Simulation summary

Lu2YN3 (Immm, No. 71) | PBE (remark: doubtful: the gap is so narrow that the bands may be inverted) | harmonic mean of the directional hole effective masses: 0.354 mₑ